compound	space group	case	functional	result
Hf3N16Na3W8	P-3m1	-	r2SCAN+rVV10	volume 11.2 Å³ per atom
Ga3Zr	I4/mmm	-	r2SCAN meta-GGA	magnetic moment 0.00 μB per atom
Lu3SiC	Cmcm	interstitial He	r2SCAN meta-GGA	change of the cell's net moment with one He atom added -0.49 μB
H12MgRb2Si2Zn2	R-3m	-	r2SCAN meta-GGA	density 2.06 g/cm³; energy above competing phases 17 meV/atom; cohesive energy 2.44 eV/atom
AgCu3I4	P-43m	-	HSE06 hybrid DFT	calculated least direct gap 2.54 eV
VSb2I2	P-3m1	-	r2SCAN+rVV10	density 5.36 g/cm³; energy above competing phases 35 meV/atom; cohesive energy 3.16 eV/atom
GeSY	P4/nmm	-	r2SCAN+rVV10	formation energy -1.56 eV per atom
C4Hf3Sc	I4/m	-	r2SCAN meta-GGA	magnetic moment 0.00 μB per atom